DFT results

Formula; Case; Functional; Binding energy of the two layers [J/m²]
Sb2SSe2; free-standing 2D crystal, bilayer, parallel stacking, Se over Se; r²SCAN+D3(BJ); 0.199
PbAt2; free-standing 2D crystal, 180°-twisted bilayer, At-on-At stacking; rev-vdW-DF2; 0.123